Calculations on Ni3Sn4 [C2/m] (-0.8% biaxial strain in the (010) plane) with DFT-PBEsol yield an average DOS within approximately ±0.2 eV of the Fermi level of 0.404 states/eV per atom, an energy difference ΔE with respect to the unstrained lattice of 1.470 meV atom⁻¹ and an average in-plane stress (tensile positive) of -1.614 GPa.
With PET-OMat-S (machine-learned potential), we obtain for AlH3 [R-3c] a ΔEf of -0.03 eV per atom. As measured, it has a formation enthalpy of -11 kJ/mol.